Simulation summary

TiN (Fm-3m), ordered alloy formed by replacing 1 out of every 8 Ti atoms with Si, neutral Ti7SiN8 cell of symmetry Fm-3m, in tension along [100], other stresses relaxed / DFT (r2SCAN) (remark: past the peak, where the crystal may have given way) / separation of the titanium–nitrogen neighbours most extended by the load at 14.1% applied tensile strain: 2.896 Å